Calculated properties

[r2SCAN] Cu (Fm-3m, cubic), substitutional-interstitial W-O pair (W on the Cu site), supercell with 108 lattice sites (remark: not checked against measurements): binding energy of the lowest-energy configuration found (positive = attractive) = 0.659 eV
[RPBE on r2SCAN+rVV10 geometries] one Ga atom on unsupported monolayer h-BN with a hole formed by removing one N and its three neighbours, its 6 rim atoms replaced with O (remark: the same calculation in r2SCAN+rVV10 missed its lab check): E_ads at the most favorable site, referenced to the isolated atom, positive for binding = 0.01 eV, saddle-point energy for permeation relative to the free atom = 0.88 eV, energy of the lowest-energy site referenced to the adatom on the pristine sheet = -0.08 eV, energy relative to an adatom on the pristine sheet at the transition state for passing through = 0.80 eV
[r2SCAN+rVV10] single Nb atom on freestanding 1T-ZrS2 monolayer with one S vacancy in the top S layer (remark: this method missed its lab check): E_ads at the most favorable site, referenced to the isolated atom, positive for binding = 5.41 eV, saddle-point energy for permeation relative to the free atom = -3.14 eV, most favourable site energy per Nb atom relative to bulk Nb = 1.35 eV, transition-state energy for passing through the sheet, relative to bulk Nb = 3.62 eV, energy of the lowest-energy site referenced to the adatom on the pristine sheet = -0.42 eV, energy relative to an adatom on the pristine sheet at the transition state for passing through = 1.85 eV
[rev-vdW-DF2 on r2SCAN+rVV10 geometries] single Mo atom on suspended single-layer GaSe with one V_Se in the top face (remark: the same calculation in r2SCAN+rVV10 missed its lab check): E_ads at the most favorable site, referenced to the isolated atom, positive for binding = 5.43 eV, energy of the lowest-energy site referenced to the adatom on the pristine sheet = -4.56 eV